DFT results

PbMn2F6 (P-31m) by HSE06 -> theoretical bandgap 4.51 eV
yuanjiangite (AuSn), (0001) in-plane biaxial strain of +1% by CHGNet 0.3.0 (machine-learned potential) -> strain energy per atom 0.627 meV atom⁻¹, average in-plane stress (σxx + σyy)/2 (tensile > 0) 0.433 GPa